{"formula": "indium gallium zinc oxide InGaZnO₄", "sg": "P2/m, no. 10", "case": "Si(Ga)-V(Ga) pair, Ga and Zn ordered in rows, charge -1, spin 1/2, about C1 symmetry, nucleus: In with 6 O at 2.09 to 2.29 Å, 4.83 Å from the atom with the most spin", "xc": "hybrid DFT (HSE06)", "remark": "this charge is never the stable one; the isotropic part lacks core polarization", "principal ¹¹⁵In hyperfine coupling constant of smallest magnitude [MHz]": -11.5, "intermediate-magnitude principal value of the ¹¹⁵In hyperfine tensor [MHz]": -12.7, "A(¹¹⁵In) principal value (largest in magnitude) [MHz]": -12.8}
{"formula": "bixbyite In2O3", "sg": "Ia-3", "case": "N on O's site next to N on O's site, charge +3, spin 1/2, about C1 symmetry, nucleus: In with 5 O at 2.09 to 2.20 Å and 1 N at 2.45 Å, 2.45 Å from the atom with the most spin", "xc": "hybrid DFT (HSE06)", "remark": "the isotropic part lacks core polarization", "principal ¹¹⁵In hyperfine coupling constant of smallest magnitude [MHz]": 64.8, "intermediate-magnitude principal value of the ¹¹⁵In hyperfine tensor [MHz]": 67.1, "A(¹¹⁵In) principal value (largest in magnitude) [MHz]": 117}
{"formula": "indium phosphide InP", "case": "V(In)-V(P) pair, charge +1, spin 1/2, about Cs symmetry, nucleus: In with 4 P at 2.56 Å, 4.8 Å from the atom with the most spin", "xc": "hybrid DFT (HSE06)", "remark": "the isotropic part lacks core polarization", "principal ¹¹⁵In hyperfine coupling constant of smallest magnitude [MHz]": -14.3, "intermediate-magnitude principal value of the ¹¹⁵In hyperfine tensor [MHz]": -14.4, "A(¹¹⁵In) principal value (largest in magnitude) [MHz]": -15.4}
{"formula": "Si", "case": "In(Si)-In(Si) pair, charge -1, spin 1/2, about D3d symmetry, nucleus: In with 3 Si at 2.51 Å and 1 In at 2.78 Å, part of the defect and with the most spin, mean of 2 alike", "xc": "hybrid DFT (HSE06)", "remark": "the isotropic part lacks core polarization", "principal ¹¹⁵In hyperfine coupling constant of smallest magnitude [MHz]": -75.7, "intermediate-magnitude principal value of the ¹¹⁵In hyperfine tensor [MHz]": -75.7, "A(¹¹⁵In) principal value (largest in magnitude) [MHz]": 334}